Computed values

formula  case  method  remark  BDE at 0 K [eV]
gas-phase dissociation RuMeF3 → RuMeF2 + F  -  B2GP-PLYP-D3(BJ)//ωB97X-D3(BJ)  not checked against measurements; a ground state's spin is unsure  3.20
gas-phase dissociation BHMe → BMe + H  -  ωB97M-V//ωB97X-D3(BJ)  not checked against measurements  3.05
the gas-phase dissociation FSO3H → SO2F + OH  parent molecule: fluorosulfonic acid  B2GP-PLYP-D3(BJ)//ωB97X-D3(BJ)  not checked against measurements  3.79
F atom loss from gaseous BF2Cl to form BFCl  -  B2GP-PLYP-D3(BJ)//ωB97X-D3(BJ)  not checked against measurements  7.16